{"formula": "Al7Cu2Sc3", "sg": "C2/m", "case": "tin atom occupying an aluminum lattice site (Sn_Al) (6-fold site), 1/21 substitution", "xc": "hybrid DFT (HSE06)", "substitution energy [eV]": 0.71}
{"formula": "Ga2Mn3Tb3Si", "sg": "P31m", "case": "aluminum atom occupying a gallium lattice site (Al_Ga), 1/6 substitution", "xc": "PET-OMat-S (machine-learned potential)", "substitution energy [eV]": 0.60}
{"formula": "CoTiSi", "sg": "P-62m", "case": "platinum atom occupying a silicon lattice site (Pt_Si) (next to 3 Co and 6 Ti), 1/9 substitution", "xc": "SOGGA11", "remark": "doubtful: it includes the strain energy of another functional's geometry", "substitution energy [eV]": 0.66}
{"formula": "Zr4N3", "sg": "P-1", "case": "carbon atom occupying a nitrogen lattice site (C_N) (site 1 of 2), 1/12 substitution", "xc": "hybrid DFT (HSE06)", "substitution energy [eV]": 1.46}